We ran DFT (r2SCAN) on a La-for-Ba substitution (LaBa) in Ba2Ag3Sn5 intermetallic (C222) (1 in 6) and found that its DOS near EF (about ±0.4 eV) is 0.368 states/eV per atom.
We ran vdW-DF-cx on Pb3STeSe (C2/m) (remark: doubtful: it includes the strain energy of another functional's geometry) and found that its E_form is -0.52 eV atom⁻¹.
When a (100) slab of strontium tin sulfide SrSnS2 (P21/m) (8.4 Å film) is calculated with hybrid DFT (HSE06), the calculated Eg is 1.96 eV.
We ran DFT (r2SCAN) on LiBaBiI3Cl3 (P1) and found that its bulk modulus B is 21 GPa.
We ran DFT (r2SCAN) on a Bi-for-Ge substitution (BiGe) in titanium germanide Ti5Ge3 (P-31m) (1 in 18) and found that its DOS near EF (about ±0.4 eV) is 0.698 states/eV per atom.
We ran EAM (force field) on Au2CuAg5 intermetallic (I4/mmm) and found that its bulk modulus B is 128 GPa.
When a neutral Sc monovacancy (VSc) (site 2 of 3) in Sc5IrPt4 intermetallic (P4/mmm) (40-atom cell, from the pure elements) is calculated with DFT-PBEsol (remark: doubtful), the formation energy E_f is 2.89 eV.
We ran DFT (r2SCAN) on a neutral native Ir interstitial (Ir_i) in Zr2Ir intermetallic (I4/mcm) (24-atom cell) and found that its maximum host-atom displacement is 0.387 Å.